{"compound": "intermetallic Ti₆Co₇Al₁₆", "space_group": "Fm-3m", "system": "Cu-for-Co substitution (site 1 of 2), 1 out of 7", "method": "HSE06 hybrid DFT", "density of states within about 0.4 eV of the Fermi energy [states/eV per atom]": 0.392}
{"compound": "Sc₂GeTe", "space_group": "R-3m", "system": "neutral interstitial O, 28-atom simulation cell", "method": "r2SCAN+rVV10", "density of states within about 0.4 eV of the Fermi energy [states/eV per atom]": 0.178}
{"compound": "intermetallic CePdGa₆", "space_group": "P4/mmm", "system": "Ge-for-Ga substitution (next to 5 Ga), 1 out of 24", "method": "r2SCAN meta-GGA", "density of states within about 0.4 eV of the Fermi energy [states/eV per atom]": 0.617, "spin polarisation of the electronic states near the Fermi level [%]": 49.75, "largest atomic spin magnetic moment [Bohr magnetons]": 0.965}
{"compound": "intermetallic NiAl₇", "space_group": "Fm-3m", "system": "Si-for-Al substitution (next to 12 Al), 1 out of 28", "method": "r2SCAN+SOC", "density of states within about 0.4 eV of the Fermi energy [states/eV per atom]": 0.400}
{"compound": "CoTl₂GeO₆", "space_group": "R3", "system": "In-for-Ge substitution, 1 out of 4", "method": "HISS", "density of states within about 0.4 eV of the Fermi energy [states/eV per atom]": 0.092, "spin polarisation of the electronic states near the Fermi level [%]": -99.87, "net μ_spin per cell [Bohr magnetons]": 13, "largest atomic spin magnetic moment [Bohr magnetons]": 2.870}
{"compound": "Pd₆Sb₂P", "space_group": "P31m", "system": "neutral Pd-site vacancy (12-fold site), 27-atom simulation cell", "method": "GGA-PBEsol", "density of states within about 0.4 eV of the Fermi energy [states/eV per atom]": 0.514}
{"compound": "intermetallic Mg₃Y₃RhPd₂", "space_group": "P31m", "system": "neutral interstitial B, 27-atom simulation cell", "method": "GGA-PBEsol", "density of states within about 0.4 eV of the Fermi energy [states/eV per atom]": 0.677}
{"compound": "fluorite-type PtAl2", "space_group": "Fm-3m", "method": "DFT-LDA", "density of states within about 0.4 eV of the Fermi energy [states/eV per atom]": 0.390}